Simulation summary

hexagonal Al2 Co1 Cu3 O6 (space group P63/mcm, #193) by r2SCAN+U → bulk modulus B0 190 GPa
Mg3VO2N2 (space group R-3m) by r²SCAN → bulk modulus B0 197 GPa
KAl3SnP4 (space group R3m) by r2SCAN+rVV10 → bulk modulus B0 62 GPa
tetragonal Li1 N2 O1 Zr2 (space group I4/mmm, #139) by r²SCAN → bulk modulus B0 221 GPa
trigonal Ga1 Ge1 O3 (space group P-31m, #162) by r²SCAN → bulk modulus B0 139 GPa
orthorhombic Mn3 Sb1 (space group Cmcm, #63) by r²SCAN → bulk modulus B0 68 GPa
tetragonal Al2 Ir1 Re2 (space group I4/mmm, #139) by PBEsol → bulk modulus B0 266 GPa
tetragonal Ca3 Si1 Ta2 (space group P4/nmm, #129) by r²SCAN → bulk modulus B0 50 GPa
monoclinic As6 Ga2 In4 Sr3 (space group C2/c, #15) by r²SCAN → bulk modulus B0 52 GPa
AgMg2AlS4 (space group Cmmm) by r2SCAN+rVV10 → bulk modulus B0 88 GPa
hexagonal Cu3 Ge2 Sb1 (space group P63/mmc, #194) by r²SCAN → bulk modulus B0 100 GPa
Ag3Cu5O4 (space group C2/m) by r2SCAN+U → bulk modulus B0 85 GPa
rhombohedral Bi1 Ga1 Sn1 (space group R3m, #160) by r2SCAN+rVV10 → bulk modulus B0 56 GPa
hexagonal Hg4 Mg1 Na1 Pd3 (space group P6/mmm, #191) by r²SCAN → bulk modulus B0 66 GPa
monoclinic ordered In1.2Ga0.8Te5 (space group C2/m, #12) by r2SCAN+rVV10 → bulk modulus B0 20 GPa
rhombohedral Sb1 Se3 Sn1 (space group R3m, #160) by r2SCAN+rVV10 → bulk modulus B0 39 GPa
FeAsO4 (space group I41md) by r2SCAN+U → bulk modulus B0 208 GPa
orthorhombic N1 P1 S1 (space group P212121, #19) by r2SCAN+D4 → bulk modulus B0 37 GPa
orthorhombic Al2 Ga1 N3 (space group Pnnm, #58) by r²SCAN → bulk modulus B0 201 GPa
orthorhombic O6 Ru1 Ti1 Y1 (space group Pna21, #33) by r²SCAN → bulk modulus B0 192 GPa
orthorhombic Mo1 Pt2 (space group Immm, #71) by r²SCAN → bulk modulus B0 296 GPa
orthorhombic ordered Ta0.75Nb0.25C (space group Cmmm, #65) by r²SCAN → bulk modulus B0 333 GPa
trigonal Al3 Ca3 Si5 Sr1 (space group P3m1, #156) by r²SCAN → bulk modulus B0 57 GPa
MgRhIn (space group Fdd2) by r²SCAN → bulk modulus B0 111 GPa